DFT-HSE06 run on ordered BiAl0.75Ga0.25O3 (P-1) finished: volume per atom = 11.0 Å3/atom